Simulation summary

Al(N(CH3)2)2(acac)/Al3Sc(111) (Al/Sc-terminated), acac: acetylacetonate | rev-vdW-DF2 | d_max(Al-O) within the adsorbate: 1.83 Å | d_max(C-O) within the adsorbate: 1.46 Å | d_max(Al-N) within the adsorbate: 1.89 Å | d_max(C-N) within the adsorbate: 1.49 Å